DFT results

compound  space group  theory  result  measured
Au2I3Br  P-1  optB86b-vdW  calculated direct band gap 0.27 eV  -
YMoO4  I4_1/a  r²SCANh  calculated direct band gap 1.41 eV; calculated density 5.59 g/cm3; formation energy with respect to competing phases 17 meV/atom  -
Cu3SnI6  P312  HSE06 hybrid DFT  calculated direct band gap 0.32 eV  -
Fe2O(PO4)  C2/c  PBE0  calculated direct band gap 1.71 eV; calculated density 4.14 g/cm3  Fe2O(PO4) (Pnma): density = 4.18 g/cm³ (single crystal, direct density measurement)
NiVS2  P2/c  r2SCAN meta-GGA  calculated direct band gap 0.13 eV  -
NaLuHf2O6  Pmc2_1  HSE06 hybrid DFT  calculated direct band gap 6.64 eV  -
InIBr2  C2/m  HSEsol  calculated direct band gap 3.35 eV; calculated density 4.75 g/cm3; formation energy with respect to competing phases 1 meV/atom  -
CsNa2Sb  Fm-3m  HSE06 hybrid DFT  calculated direct band gap 1.36 eV  -
CsRb4F5  C2/m  HSE06 hybrid DFT  calculated direct band gap 7.80 eV  -
LaCuSe2  P2_1/c  r²SCAN+rVV10  calculated direct band gap 1.17 eV  -
MnTiF5  C2/c  r²SCAN+U  calculated direct band gap 2.12 eV  -
NpCm2O5  R-3m  HSE06 hybrid DFT  calculated direct band gap 3.13 eV  -
SnVF6  R-3  r²SCAN+U  calculated direct band gap 1.04 eV  -
Cs2Nb3Tc3Se6  P-6  r²SCAN+rVV10  calculated direct band gap 0.82 eV  -
CaMnO2  I4_1/amd  HSE06 hybrid DFT  calculated direct band gap 4.11 eV; calculated density 4.29 g/cm3  -
LiLuF4  I41/a  PBE0  calculated direct band gap 10.78 eV; calculated density 6.14 g/cm3; formation energy with respect to competing phases -37 meV/atom  band gap = 10.4 eV (scheelite, single crystal), density = 6.15 g/cm³